## CdHgPCl in Pmm2, +2.4% biaxial strain parallel to (010), zero out-of-plane strain
PBE results
avg. NN distance rNN: 2.551 Å
minimum first-shell coordination distance d_min of Hg: 2.445 Å
d_max from Hg to its first coordination shell: 2.445 Å